Crystal & Symmetry & Case & Functional & Result \\
\hline
W2CoPtP2 & Pmn21 & -1% biaxial strain in the (001) plane & PET-MAD-S 1.6 (machine-learned potential) & energy relative to the unstrained cell 2.969 meV/atom; mean in-plane stress, positive in tension -3.584 GPa \\
AgCu$_2$Pb & F$\bar{4}$3m, No. 216 & using the AgCu$_2$Sn cell parameters & r2SCAN & density of states within about 0.2 eV of the Fermi level 0.201 states/eV per atom; mean Fermi velocity 12.28 10⁵ m/s \\